Computed values

r2SCAN+D3(BJ) gives TaMo2S6 (space group Cm) a calculated VBM–CBM gap of 0.0 eV.

PET-MAD-S 1.6 (machine-learned potential) predicts that a substitutional Zr impurity at the Ta site in TaNbSi (space group Fmmm) (1 in 12) has a substitution energy of -0.1 eV.

GGA-PBEsol gives a substitutional Al impurity at the Si site in Fe2Si (space group P-3m1) (1 in 12) a near-Fermi-level density of states (DOS, window half-width ≈ 0.4 eV) of 0.696 states/eV per atom, a spin polarisation of the electronic states near the Fermi level of 24.11 %, a M_tot per cell of 23.14 μ_B and a largest atomic spin magnetic moment of 2.522 μ_B.

GGA-PBEsol predicts that the (10-11) surface plane of Au3AgSn3 (space group R-3) (12.9 Å film) has a work function φ of 4.3 eV.

r2SCAN+D3(BJ) gives Nb5IrRh4 (space group P4/mmm) a near-Fermi-level density of states (DOS, window half-width ≈ 0.2 eV) of 0.777 states/eV per atom.

MS0 gives F substituting for O in NaBa2O6I (space group I4/mmm) (1 in 18) a M_tot per cell of 1.001 μ_B and a largest atomic spin magnetic moment of 0.172 μ_B.

r²SCAN gives a substitutional Ga impurity at the Te site in SrTeO3 (space group P21/c) (1 in 8) a substitution energy of 0.6 eV.

r2SCAN+D3(BJ) gives the (11-20) surface plane of TiV2C2 (space group R-3m) (8.8 Å film) a near-Fermi-level density of states (DOS, window half-width ≈ 0.2 eV) of 0.557 states/eV per atom.

r2SCAN+SOC gives a substitutional Cd impurity at the Mg site in MgNi4P2 (space group P42/mnm) (1 in 4) a near-Fermi-level density of states (DOS, window half-width ≈ 0.4 eV) of 0.519 states/eV per atom.

r²SCAN predicts that neutral O at an interstitial site in V4PdS8 (space group I-4m2) (26-atom cell) has a near-Fermi-level density of states (DOS, window half-width ≈ 0.4 eV) of 0.422 states/eV per atom, a spin polarisation of the electronic states near the Fermi level of 43.68 %, a M_tot per cell of 8.893 μ_B and a largest atomic spin magnetic moment of 1.455 μ_B.

r²SCAN gives a neutral O vacancy defect (next to 1 Fe, 4 Mg and 1 V) in Mg6VFeO8 (space group P4/mmm) (32-atom cell) an average outward relaxation of the first-neighbor shell around the defect of -0.046 Å and a largest displacement magnitude among host-lattice atoms of 0.214 Å.

GAM predicts that the (11-20) surface plane of CdCN2 (space group R-3m) (5.3 Å film) has a VBM depth below vacuum of 4.9 eV.

GGA-PBEsol predicts that the (100) surface of ZrTe2 (space group C2/m) (9.5 Å film) has an avg. NN distance rNN of 2.898 Å, a vertical distance between the film's topmost and bottommost nuclei of 7.651 Å and a shortest interatomic contact of 2.804 Å.

HLE17 predicts that a sheet of InSbSe3 (space group P3m1) (3 layers) has a calculated VBM–CBM gap of 0.4 eV. Experimentally, bulk InSbSe3 (α, orthorhombic) has a band gap of 1.1 eV.

MS-PBEl gives Li2TlAsS4 (space group I-42m) a cell volume per atom of 24 Å³ per atom.

r²SCAN gives a neutral Ag-on-Sr antisite defect (next to 3 Ag) in Sr7Pd2Ag2 (space group Imm2) (33-atom cell) a near-Fermi-level density of states (DOS, window half-width ≈ 0.4 eV) of 0.551 states/eV per atom.